Computed values

[PBEsol+SOC] Mn2LaO6 in #162: calculated energy band gap = 0.00 eV
[vdW-DF2] HgAsP in #156: calculated energy band gap = 0.91 eV
[DD-r2SCANH] Zn2MgS3 in #156, +1% (0001) biaxial strain, out-of-plane dimension fixed: calculated energy band gap = 4.07 eV
[PBEsol] HgLi2Se2 in #139: calculated energy band gap = 0.36 eV
[HSE06] PtCu3 in C2/m: calculated energy band gap = 0.00 eV; vs lab value: PtCu3 (disordered fcc (A1), Fm-3m): band gap = 0 eV (metallic, no gap)
[HSE12] RuMnTa2 in #225: calculated energy band gap = 0.00 eV
[PBEsol+DMFT] Ti2HfScO4 in #10: calculated energy band gap = 0.00 eV
[LDA] MgP4 in P21/c: calculated energy band gap = 0.44 eV
[r2SCAN+rVV10] GaInS2Se in #36, -2.25% [010] uniaxial strain: calculated energy band gap = 1.83 eV
[LDA] Cu2Pd in #12: calculated energy band gap = 0.00 eV
[B1WC] ZnGaInO4 in #160, (11-20) in-plane biaxial strain of -3%: calculated energy band gap = 2.75 eV; vs lab value: unstrained ZnGaInO4 (phase not stated): band gap = 3.4 eV
[HSE06] TaZr4HfN6 in #156: calculated energy band gap = 0.00 eV
[r2SCANh] AlPSSe3 in #1: calculated energy band gap = 2.49 eV
[HSE06] Ga4CdP4Se in #160: calculated energy band gap = 2.08 eV
[B3LYP] Hf2SnSiO8 in #12, fixed SnGe2SiO8 cell: calculated energy band gap = 4.76 eV
[HSE06] Li3BrICl in #9, +1.5% (100) biaxial strain, out-of-plane dimension fixed: calculated energy band gap = 5.42 eV
[HSE06+D3(BJ)] OsOBr2 in #71: calculated energy band gap = 0.00 eV
[LDA] Na2LiSb in F-43m: calculated energy band gap = 0.67 eV
[HSE06] Al2BeSiN4 in #121: calculated energy band gap = 4.71 eV
[rev-vdW-DF2] GaRuSr2 in #160: calculated energy band gap = 0.00 eV
[DD-r2SCANH] Cs2OsZnC6N6 in Fm-3m: calculated energy band gap = 6.87 eV
[HSE06] HfVCN in #109: calculated energy band gap = 0.00 eV
[r2SCAN] Be2Ca3BaN4 in #38: calculated energy band gap = 0.84 eV
[r2SCAN+D3(BJ)-ATM] PtZnMgO4 in #74: calculated energy band gap = 1.36 eV